Calculated properties

When interstitial Se in CdZn3Se4 (P-4m2) is calculated with r2SCAN+rVV10 with HSE06 band edges, the zero-phonon line for electron capture in charge state +1 is 1.88 eV, the relaxation energy E_rel (electron capture, initial charge +1) is 0.23 eV, the avg. phonon energy (e⁻ capture at q = +1) is 26 meV, the lower bound on the Huang–Rhys factor S for electron capture in charge state +1 is 8.9, the configuration-coordinate crossing-point barrier for electron capture by the +1 charge state is 2.95 eV and the emission peak energy for radiative electron capture in charge state +1 is 1.65 eV.

We ran r2SCAN+rVV10 with HSE06 band edges on V_Y in Sr2YAlTe5 (Cmc2_1, No. 36) (remark: further charges may be stable) and found that its zero-phonon line for electron capture in charge state -2 is 0.59 eV, its relaxation energy E_rel (electron capture, initial charge -2) is 0.32 eV, its avg. phonon energy (e⁻ capture at q = -2) is 16 meV, its lower bound on the Huang–Rhys factor S for electron capture in charge state -2 is 19.4 and its configuration-coordinate crossing-point barrier for electron capture by the -2 charge state is 0.06 eV.

When Mg_Ru in LiMg2RuH7 (P6_3/mmc, No. 194) is calculated with r2SCAN with HSE06 band edges, the zero-phonon line for electron capture in charge state +1 is 2.28 eV, the relaxation energy E_rel (electron capture, initial charge +1) is 1.54 eV, the avg. phonon energy (e⁻ capture at q = +1) is 103 meV and the configuration-coordinate crossing-point barrier for electron capture by the +1 charge state is 0.09 eV.

When interstitial O in Ruddlesden-Popper Sr2SnO4 (I4/mmm) is calculated with r2SCAN with HSE06 band edges, the zero-phonon line for hole capture in charge state -2 is 2.32 eV, the relaxation energy E_rel (hole capture, initial charge -2) is 1.05 eV, the avg. phonon energy (h⁺ capture at q = -2) is 33 meV, the lower bound on the Huang–Rhys factor S for hole capture in charge state -2 is 31.6, the classical energy barrier for hole capture by multiphonon emission at charge -2 is 0.39 eV and the emission maximum assuming radiative hole capture by a center of charge -2 is 1.27 eV.